[r²SCAN+rVV10] CaCr2Se4 in Fd-3m: largest atomic moment = 3.01 μB, magnetisation = 0.42 T, lead of parallel spins over the best other order = 22 meV per magnetic atom
[r²SCAN+U] monoclinic FeLiMnO3 in Cm: lead of parallel spins over the best other order = -247 meV per magnetic atom
[DFT-HSE06] rhombohedral GeSi in R-3m: calculated least direct gap = 1.60 eV
[DFT-r2SCAN] orthorhombic BiMn2Sn in Pnma (remark: with spin-orbit coupling): energy above competing phases = 44 meV/atom